DFT results

With optB88-vdW//rev-vdW-DF2, we obtain for the loss of one H atom from adsorbed CH3CC to the W(110) surface, leaving CH2CC* and H* (remark: not checked against measurements) a reaction energy at infinite separation of the adsorbed species of 0.18 eV.
With optB88-vdW//r2SCAN+rVV10, we obtain for the reaction Ru(chd)(CO)3 → C9H7O3Ru* + H* (by C-H scission; Ru(chd)(CO)3 = tricarbonyl(1,3-cyclohexadiene)ruthenium) on amorphous MoO3 surface bearing 4.1 OH groups per square nanometer, a model of the native oxide on Mo metal (1.46 nm² surface unit cell) (remark: not checked against measurements; one patch of a glass that a learned potential made) an energy of the adsorbed products relative to the separated reactants of -0.62 eV.
With RPBE//r2SCAN+rVV10, we obtain for the reaction N-H* + AlMe2(OiPr) → N-AlMe(OiPr)* + CH4 (first ligand exchange) on AlN(10-10) surface with every top-layer Al capped by one NH2 and every top-layer N capped by one H (surface cell area 0.93 nm²) (remark: not checked against measurements; other bonds change too) a reaction energy from separated reactants to separated products of -1.36 eV, an energy of the adsorbed products relative to the separated reactants, before desorption of -1.23 eV and a desorption energy of the gaseous product of -0.13 eV.
Calculations on the reaction phenol → OPh* + H* (by O-H scission, opening one of the surface's Si-O bonds) on methylated amorphous SiO2 (a model of SiOCH), with 2.8 Si-CH3 and 1.4 OH per nm² (1.45 nm² cell) with ωB97M-V//r2SCAN+rVV10 with a CCSD(T) cluster correction (remark: not checked against measurements; one patch of a glass that a learned potential made; the slab may have a lower form) yield an energy of the adsorbed products relative to the separated reactants of -0.94 eV.